First-principles data

Within DFT (r2SCAN), ZrGe (Cmcm) (on the lattice of ZrSi) is found to have an electronic density of states near the Fermi level (within about 0.2 eV) of 0.279 states/eV per atom and a mean Fermi velocity ⟨vF⟩ of 4.706 10⁵ m/s. Within DFT (LDA), orthorhombic VTa₅ (Cmmm) is found to have an electronic density of states near the Fermi level (within about 0.2 eV) of 1.474 states/eV per atom. hexagonal PdYP (P6₃/mmc) (biaxially strained by +2% in the (0001) plane) was studied in DFT (PBEsol) (remark: doubtful: the average over energy may be far from the value at the Fermi level itself, and can even change the other way), where its electronic density of states near the Fermi level (within about 0.2 eV) equals 0.356 states/eV per atom. Within AM05, Cu2Ga3 (P-3m1) (+2.25% uniaxial strain along [0001], other dimensions held) is found to have an electronic density of states near the Fermi level (within about 0.2 eV) of 0.368 states/eV per atom, an energy relative to the unstrained structure of 3.552 meV per atom and a uniaxial normal stress (compression negative) of 3.205 GPa.